DFT results

compound  space group  system  method  remark  result
HfZrO4  Pc  La on Hf's site next to Sc on Hf's site, polar orthorhombic phase, Hf and Zr in alternate (001) planes, charge -1, spin 1/2, about C1 symmetry, nucleus: Zr with 7 O at 2.03 to 2.30 Å, 3.96 Å from the atom with the most spin  r2SCAN on HSE06 geometries  this charge is never the stable one  quadrupole coupling eQVzz/h of ⁹¹Zr 23.4 MHz; net spin on the atom (in its Voronoi cell) 0.009 electrons
m-zirconium dioxide  -  N_{O}–N_{O} pair, charge +2, spin 1, on the O site with 3 Zr at a mean 2.09 Å and the O site with 3 Zr at a mean 2.09 Å, about C1 symmetry, nucleus: Zr with 6 O at 2.07 to 2.26 Å and 1 N at 2.28 Å, 2.28 Å from the atom with the most spin  HSE06 hybrid DFT  the ground state is unsure  quadrupole coupling eQVzz/h of ⁹¹Zr 26.9 MHz; field-gradient asymmetry η 0.81; net spin on the atom (in its Voronoi cell) 0.037 electrons; net s spin on the atom (in its PAW sphere) 0.008 electrons; net p spin on the atom (in its PAW sphere) 0.004 electrons; net d spin on the atom (in its PAW sphere) 0.019 electrons